According to HSE06, missing O atom near the interface of amorphous SiO2 with amorphous InGaZnO4 (depth in a-SiO2 = 5.6 Å, relative to interface 1) (remark: one site in one model; one charge is only metastable; this method missed its lab check) has a (+2/+1) charge transition level above the VBM of amorphous InGaZnO4 of 3.46 eV and a (+1/0) charge transition level above the VBM of amorphous InGaZnO4 of 3.64 eV.